Simulation summary

[r2SCAN ΔSCF on r2SCAN+rVV10 geometries] TiN(111) with a complete NH monolayer at the would-be N positions, surface N atom (bonded to 2 H and 3 Ti; donating 2 H bonds to N; 0.2 Å above the adsorbate-free surface's top heavy atom) beside adsorbed atomic H, coverage 1.08 per nm² (remark: its lab check passed, but had no case like this; an idealized termination): initial-state part of the N 1s shift (relative to the substrate's own line) = -0.06 eV